First-principles data

* InGeSb (P63mc): r²SCAN+rVV10 volume per atom 25.8 A^3/atom